Relaxed structures from a DFT study of Al on In's site at the In core of the 90° Shockley partial in InP (F-43m)

They can include metastable forms and reference structures, such as a clean host or a free molecule. Learned potentials proposed many of the starting structures, and made any amorphous part.

The defect in the dipole's cell (AlIn287P288, charge -2), relaxed in r2SCAN:
576
Lattice="20.4103 -20.5032 0.021 22.9027 20.5032 -0.0398 0 0 16.707" pbc="T T T"
P 21.234 -17.523 0.037
In 23.626 -16.661 0.028
P 16.279 -14.097 0.032
P 23.514 -14.102 0.014
In 18.696 -13.245 0.025
P 11.416 -10.673 0.036
P 18.672 -10.68 0.014
In 13.84 -9.805 0.013
In 21.086 -9.828 0.006
P 21.132 -7.266 0.001
In 30.687 -6.461 -0.002
In 8.951 -6.37 0.028
In 16.33 -6.399 0.001
P 37.664 -3.895 0.022
P 8.859 -3.814 0.029
In 3.97 -2.983 0.029
P 39.736 -0.444 -0.003
In 8.223 0.443 0.049
P 36.88 2.931 0.025
In 39.288 3.839 0.01
P 24.599 6.419 -0.016
P 31.885 6.351 0.03
P 17.443 6.451 -0.008
In 34.312 7.239 0.013
In 19.833 7.295 -0.015
In 27.024 7.261 -0.01
P 19.837 9.844 -0.004
P 27.053 9.824 -0.005
In 15.028 10.628 0.014
In 22.236 10.696 -0.01
In 29.474 10.68 0.01
P 22.183 13.25 -0.003
P 29.441 13.245 -0.004
In 17.37 14.064 0.001
In 24.587 14.102 -0.007
P 24.464 16.656 -0.009
In 19.618 17.506 -0.001
P 3.568 -0.444 0.098
In 1.149 0.426 0.055
In 31.889 3.763 0.077
P 14.992 13.174 0.06
In 33.117 -3.061 0.191
In 14.545 0.601 0.2
P 33.812 -0.649 0.715
In 12.044 0.64 1.446
P 12.755 -3.72 1.939
P 35.969 -0.526 1.939
P 11.364 3.103 1.886
In 12.671 -6.3 2.041
In 29.606 -3.047 2.049
P 29.975 -0.505 1.956
P 22.939 -0.429 2.042
In 25.387 0.438 1.961
P 25.708 2.987 2.042
In 28.172 3.809 2.044
In 6.799 3.893 2.019
In 13.759 3.947 2.016
In 9.085 7.24 2.004
P 17.628 -17.514 2.131
In 20.034 -16.658 2.124
P 19.914 -14.099 2.11
P 27.091 -14.066 2.066
In 15.024 -13.279 2.121
In 22.318 -13.248 2.101
P 15.033 -10.692 2.108
P 22.283 -10.689 2.092
P 29.459 -10.717 2.056
In 31.863 -9.905 2.072
In 10.215 -9.768 2.128
In 17.458 -9.83 2.105
In 24.682 -9.828 2.086
P 31.848 -7.372 2.067
P 17.512 -7.261 2.104
P 24.712 -7.274 2.078
P 10.231 -7.179 2.115
In 19.938 -6.408 2.091
In 27.115 -6.434 2.068
P 27.207 -3.878 2.051
P 5.233 -3.816 2.127
P 20.092 -3.846 2.091
In 22.517 -2.969 2.064
In 36.501 -3.016 2.12
In 7.654 -2.907 2.15
In 15.279 -2.93 2.06
P 15.903 -0.444 2.116
In 18.273 0.428 2.099
In 40.858 0.433 2.102
P 4.432 2.978 2.076
P 18.502 2.985 2.073
In 35.561 3.683 2.116
In 20.896 3.86 2.072
P 35.507 6.3 2.091
P 21.002 6.417 2.076
P 28.245 6.383 2.069
P 13.842 6.477 2.071
In 30.683 7.23 2.123
In 16.245 7.273 2.08
In 23.406 7.281 2.076
P 16.241 9.815 2.097
P 23.436 9.839 2.082
P 30.706 9.816 2.098
In 18.628 10.682 2.085
In 25.848 10.697 2.084
P 18.573 13.231 2.093
P 25.814 13.258 2.085
In 20.962 14.094 2.085
In 28.23 14.126 2.089
P 20.833 16.644 2.083
In 23.219 17.509 2.075
P 22.864 20.057 2.081
In 34.222 -6.503 2.19
In 4.81 0.43 2.157
P 33.035 2.859 2.214
P 34.159 -3.975 2.312
P 7.265 -0.364 2.257
In 32.324 0.366 2.495
P 12.306 -0.392 3.839
In 28.808 0.419 4.005
In 28.259 -9.896 4.149
P 30.636 -4.083 4.116
In 26.079 -2.994 4.137
In 11.639 -2.864 4.088
P 26.42 -0.446 4.11
In 37.198 0.396 4.056
P 14.896 2.977 4.096
P 7.885 3.1 4.146
In 17.29 3.836 4.144
In 10.275 3.932 4.071
In 24.507 3.851 4.137
P 10.264 6.473 4.114
P 21.246 -17.521 4.206
In 23.648 -16.668 4.19
P 16.282 -14.104 4.204
P 23.513 -14.112 4.186
In 18.697 -13.251 4.196
In 25.907 -13.258 4.172
P 11.419 -10.685 4.208
P 18.675 -10.688 4.188
P 25.856 -10.707 4.169
In 13.831 -9.773 4.187
In 21.088 -9.835 4.181
P 28.248 -7.353 4.152
P 21.133 -7.275 4.174
P 13.858 -7.185 4.162
In 30.659 -6.6 4.158
In 16.307 -6.367 4.188
In 23.538 -6.407 4.163
In 9.03 -6.236 4.205
P 23.671 -3.851 4.153
P 37.688 -3.872 4.208
P 16.427 -3.803 4.192
P 9.068 -3.628 4.21
In 3.939 -2.991 4.203
In 18.894 -2.965 4.173
P 3.554 -0.447 4.194
P 19.353 -0.433 4.227
P 39.681 -0.436 4.174
In 1.143 0.428 4.19
In 14.706 0.404 4.186
In 21.783 0.437 4.16
P 29.354 2.939 4.159
P 22.083 2.989 4.153
P 36.87 2.959 4.196
In 39.288 3.833 4.173
P 31.879 6.34 4.231
P 17.404 6.394 4.167
P 24.617 6.416 4.155
In 34.313 7.224 4.179
In 12.658 7.29 4.16
In 19.799 7.261 4.163
In 27.04 7.273 4.155
P 12.645 9.825 4.16
P 19.82 9.817 4.171
P 27.081 9.845 4.165
In 15.05 10.633 4.192
In 22.218 10.683 4.17
In 29.504 10.727 4.178
P 15.021 13.166 4.232
P 22.168 13.238 4.174
P 29.511 13.311 4.17
In 17.382 14.084 4.186
In 24.571 14.094 4.17
P 24.439 16.648 4.167
In 19.64 17.528 4.173
In 31.863 3.75 4.296
In 32.934 -3.127 4.396
In 8.368 0.583 4.399
P 32.238 -0.636 4.981
In 10.849 0.593 5.665
P 30.18 -0.655 5.878
P 29.453 -10.691 6.25
In 27.109 -6.464 6.243
P 27.182 -3.91 6.229
In 29.582 -3.146 6.19
In 22.519 -2.98 6.246
P 36.148 -0.457 6.205
P 22.933 -0.44 6.248
In 25.34 0.454 6.225
P 11.43 3.046 6.159
P 18.467 2.983 6.239
P 25.686 2.999 6.238
In 20.878 3.844 6.233
In 28.135 3.847 6.222
In 13.82 3.861 6.216
P 13.84 6.415 6.231
P 20.996 6.405 6.247
In 9.073 7.268 6.214
In 23.403 7.266 6.241
P 17.619 -17.514 6.306
In 20.03 -16.664 6.295
P 19.909 -14.104 6.287
P 27.087 -14.071 6.276
In 22.315 -13.256 6.277
In 15.068 -13.232 6.292
P 15.05 -10.659 6.272
P 22.279 -10.696 6.27
In 31.857 -9.877 6.272
In 10.218 -9.772 6.293
In 17.475 -9.82 6.275
In 24.678 -9.835 6.254
P 17.524 -7.258 6.263
P 24.702 -7.282 6.252
P 31.843 -7.343 6.273
P 10.23 -7.18 6.29
In 34.233 -6.507 6.334
In 19.948 -6.407 6.262
In 12.667 -6.294 6.27
P 20.096 -3.851 6.251
P 5.205 -3.849 6.281
P 12.736 -3.705 6.27
In 36.49 -2.998 6.286
In 7.614 -2.925 6.278
In 15.243 -2.908 6.301
P 6.998 -0.438 6.329
In 4.631 0.421 6.319
In 18.11 0.436 6.299
In 40.875 0.435 6.25
P 4.391 2.98 6.274
In 35.648 3.826 6.301
In 6.765 3.883 6.262
P 28.234 6.41 6.253
P 35.555 6.398 6.275
In 16.231 7.259 6.258
In 30.672 7.254 6.298
P 16.239 9.805 6.28
P 23.431 9.826 6.253
P 30.702 9.833 6.273
In 18.628 10.675 6.26
In 25.844 10.678 6.253
P 18.579 13.224 6.269
P 25.802 13.238 6.254
In 20.965 14.1 6.264
In 28.216 14.101 6.252
P 20.837 16.652 6.265
In 23.224 17.52 6.26
P 22.903 20.073 6.257
P 34.175 -3.976 6.418
P 15.648 -0.37 6.413
P 33.218 2.935 6.385
In 33.775 0.426 6.73
P 10.583 -0.43 8.041
In 29.136 0.417 8.121
P 26.632 -0.442 8.224
In 25.896 -13.209 8.348
P 25.868 -10.663 8.346
In 28.274 -9.838 8.337
P 28.287 -7.29 8.338
P 13.887 -7.224 8.338
In 23.544 -6.404 8.344
P 30.735 -3.912 8.319
P 16.477 -3.84 8.347
P 23.688 -3.844 8.333
In 18.921 -2.984 8.345
In 26.101 -2.971 8.314
In 11.271 -2.899 8.269
P 19.351 -0.449 8.337
In 21.755 0.444 8.317
In 37.307 0.367 8.319
P 7.939 2.978 8.33
P 22.058 2.993 8.331
P 29.4 2.964 8.28
P 14.996 3.108 8.332
In 10.298 3.891 8.277
In 17.371 3.907 8.339
In 24.483 3.861 8.323
P 10.261 6.437 8.298
P 17.441 6.449 8.346
P 24.597 6.418 8.338
In 12.661 7.253 8.317
In 19.83 7.294 8.339
In 27.023 7.26 8.344
P 12.652 9.791 8.324
P 19.837 9.844 8.35
P 27.053 9.823 8.348
In 22.235 10.696 8.344
P 22.182 13.249 8.35
P 29.441 13.244 8.349
In 24.586 14.102 8.346
P 24.463 16.656 8.344
P 21.23 -17.523 8.39
In 23.622 -16.662 8.381
P 16.281 -14.097 8.385
P 23.515 -14.103 8.367
In 18.699 -13.247 8.378
P 11.415 -10.671 8.39
P 18.675 -10.681 8.368
In 13.839 -9.8 8.366
In 21.089 -9.83 8.36
P 21.134 -7.268 8.354
In 30.687 -6.46 8.352
In 8.951 -6.367 8.381
In 16.328 -6.395 8.355
P 37.666 -3.888 8.375
P 8.855 -3.811 8.382
In 3.97 -2.984 8.383
P 39.738 -0.441 8.351
In 1.15 0.427 8.407
In 8.192 0.403 8.399
P 36.883 2.932 8.378
In 31.89 3.763 8.431
In 39.292 3.838 8.364
P 31.886 6.352 8.384
In 34.313 7.241 8.367
In 15.042 10.646 8.368
In 29.474 10.68 8.364
P 14.998 13.189 8.414
In 17.376 14.072 8.354
In 19.621 17.51 8.352
In 33.117 -3.06 8.544
P 3.568 -0.444 8.453
In 14.538 0.596 8.552
P 33.814 -0.649 9.068
In 12.056 0.603 9.836
P 12.749 -3.708 10.296
P 29.978 -0.507 10.31
P 35.972 -0.523 10.294
In 25.389 0.436 10.313
P 27.089 -14.062 10.422
P 22.285 -10.691 10.446
P 29.454 -10.688 10.422
In 31.865 -9.897 10.428
In 24.685 -9.829 10.441
P 31.849 -7.365 10.423
P 24.714 -7.275 10.432
In 19.939 -6.407 10.443
In 27.118 -6.438 10.426
In 12.668 -6.291 10.396
P 27.209 -3.881 10.406
P 20.092 -3.845 10.442
In 22.518 -2.97 10.416
In 29.607 -3.049 10.404
In 15.276 -2.925 10.416
P 22.939 -0.429 10.393
P 4.402 2.974 10.444
P 11.419 3.044 10.388
P 18.49 2.989 10.435
P 25.708 2.986 10.394
In 28.172 3.808 10.397
In 6.762 3.897 10.392
In 13.783 3.944 10.401
In 20.887 3.86 10.428
P 35.508 6.3 10.444
P 21 6.417 10.43
P 28.245 6.382 10.423
P 13.845 6.476 10.426
In 9.072 7.276 10.381
In 16.247 7.274 10.435
In 23.404 7.28 10.429
P 23.435 9.839 10.436
In 18.631 10.684 10.44
In 25.847 10.695 10.437
P 18.575 13.233 10.446
P 25.812 13.256 10.439
In 20.964 14.095 10.439
In 28.229 14.124 10.443
P 20.835 16.645 10.437
In 23.222 17.51 10.429
P 22.868 20.058 10.436
P 17.633 -17.513 10.486
In 20.04 -16.658 10.482
P 19.916 -14.1 10.464
In 15.025 -13.278 10.474
In 22.321 -13.25 10.456
P 15.033 -10.691 10.459
In 10.215 -9.766 10.482
In 17.459 -9.83 10.457
P 17.512 -7.26 10.456
P 10.23 -7.175 10.469
In 34.224 -6.498 10.545
P 5.23 -3.819 10.482
In 36.503 -3.013 10.475
In 7.651 -2.916 10.512
P 15.901 -0.438 10.472
In 4.807 0.43 10.515
In 18.272 0.431 10.455
In 40.863 0.434 10.455
In 35.563 3.683 10.47
In 30.683 7.23 10.476
P 16.244 9.817 10.451
P 30.706 9.817 10.451
P 7.26 -0.376 10.625
P 33.037 2.858 10.567
P 34.162 -3.971 10.666
In 32.327 0.365 10.848
P 12.311 -0.394 12.236
In 28.81 0.418 12.358
In 37.203 0.396 12.41
P 23.513 -14.112 12.545
In 18.698 -13.25 12.55
In 25.906 -13.258 12.531
P 18.676 -10.688 12.54
P 25.856 -10.707 12.527
In 28.26 -9.895 12.524
In 13.831 -9.773 12.538
In 21.088 -9.835 12.533
P 28.248 -7.352 12.516
P 21.134 -7.275 12.526
P 13.858 -7.185 12.513
In 30.66 -6.6 12.515
In 16.308 -6.367 12.541
In 23.539 -6.407 12.517
P 30.637 -4.082 12.472
P 23.673 -3.851 12.505
P 16.428 -3.802 12.544
In 18.895 -2.965 12.525
In 26.081 -2.994 12.49
In 11.64 -2.866 12.457
P 26.422 -0.447 12.462
P 39.686 -0.436 12.527
In 1.146 0.428 12.547
In 21.786 0.437 12.512
P 29.355 2.938 12.511
P 14.894 2.978 12.49
P 22.084 2.989 12.503
P 7.877 3.106 12.504
In 17.288 3.837 12.518
In 39.291 3.833 12.528
In 10.266 3.939 12.505
In 24.507 3.852 12.488
P 17.405 6.395 12.523
P 24.617 6.416 12.507
P 10.265 6.477 12.471
In 34.313 7.224 12.532
In 12.66 7.291 12.514
In 19.799 7.261 12.518
In 27.04 7.273 12.508
P 12.646 9.826 12.514
P 19.82 9.818 12.526
P 27.081 9.844 12.518
In 15.051 10.633 12.545
In 22.218 10.683 12.524
In 29.504 10.727 12.532
P 22.169 13.238 12.528
P 29.511 13.311 12.524
In 17.384 14.085 12.539
In 24.572 14.094 12.524
P 24.441 16.648 12.522
In 19.643 17.528 12.527
P 21.247 -17.521 12.57
In 23.649 -16.667 12.566
P 16.282 -14.104 12.557
P 11.419 -10.685 12.56
In 9.031 -6.236 12.562
P 37.69 -3.872 12.562
P 9.068 -3.628 12.572
In 3.941 -2.991 12.56
P 3.557 -0.446 12.555
P 19.355 -0.433 12.58
In 14.716 0.403 12.551
P 36.873 2.958 12.551
In 31.865 3.749 12.649
P 31.88 6.339 12.584
P 15.022 13.166 12.586
In 32.935 -3.128 12.752
In 8.374 0.593 12.752
P 32.241 -0.637 13.334
In 10.847 0.63 14.041
P 30.184 -0.653 14.233
In 29.583 -3.143 14.545
P 19.907 -14.103 14.642
P 27.088 -14.071 14.633
In 22.313 -13.254 14.632
In 15.068 -13.233 14.644
P 15.05 -10.66 14.624
P 22.276 -10.694 14.624
P 29.459 -10.718 14.616
In 31.856 -9.884 14.628
In 10.219 -9.774 14.647
In 17.475 -9.82 14.627
In 24.675 -9.834 14.61
P 17.525 -7.259 14.615
P 24.702 -7.281 14.607
P 31.843 -7.349 14.629
P 10.232 -7.184 14.644
In 27.108 -6.459 14.601
In 19.948 -6.408 14.614
In 12.67 -6.302 14.625
P 20.097 -3.852 14.603
P 27.182 -3.907 14.585
P 5.212 -3.842 14.636
P 12.743 -3.717 14.628
In 22.52 -2.979 14.598
In 36.491 -3.001 14.64
In 7.62 -2.91 14.64
P 36.15 -0.459 14.557
P 22.934 -0.44 14.6
In 40.876 0.433 14.606
In 25.34 0.455 14.577
P 4.418 2.982 14.644
P 18.481 2.979 14.598
P 25.688 2.999 14.589
In 20.888 3.845 14.588
In 28.136 3.847 14.575
In 6.797 3.885 14.641
In 13.78 3.86 14.596
P 13.838 6.413 14.584
P 20.998 6.406 14.601
P 28.235 6.41 14.606
P 35.554 6.398 14.628
In 9.084 7.235 14.592
In 16.229 7.257 14.613
In 23.405 7.267 14.595
P 16.237 9.803 14.634
P 23.433 9.827 14.607
P 30.702 9.833 14.626
In 18.625 10.673 14.615
In 25.846 10.681 14.606
P 18.578 13.223 14.623
P 25.805 13.241 14.608
In 20.964 14.099 14.618
In 28.219 14.106 14.605
P 20.838 16.651 14.619
In 23.225 17.519 14.615
P 22.903 20.071 14.612
P 17.617 -17.515 14.662
In 20.027 -16.664 14.653
In 34.233 -6.511 14.689
In 15.247 -2.912 14.656
P 7.013 -0.417 14.697
In 4.64 0.422 14.677
In 18.117 0.433 14.655
P 33.219 2.933 14.739
P 11.36 3.095 14.656
In 35.648 3.826 14.653
In 30.672 7.253 14.651
P 34.176 -3.979 14.774
P 15.657 -0.375 14.774
In 33.778 0.424 15.083
P 10.589 -0.448 16.387
In 29.133 0.419 16.474
In 11.278 -2.912 16.623
P 26.628 -0.439 16.578
P 29.399 2.965 16.634
Al 10.291 3.898 16.633
In 25.896 -13.209 16.703
P 25.868 -10.663 16.701
In 28.276 -9.843 16.691
P 28.287 -7.294 16.692
P 13.89 -7.232 16.692
In 23.542 -6.403 16.698
P 30.735 -3.912 16.674
P 16.481 -3.845 16.7
P 23.686 -3.842 16.687
In 18.924 -2.987 16.699
In 26.098 -2.967 16.668
P 19.357 -0.453 16.692
In 21.759 0.443 16.671
In 37.305 0.366 16.673
P 8.084 3.04 16.683
P 22.067 2.992 16.684
P 15.007 3.11 16.681
In 17.379 3.91 16.691
In 24.489 3.862 16.676
P 10.26 6.289 16.65
In 12.634 7.214 16.669
P 12.637 9.759 16.678
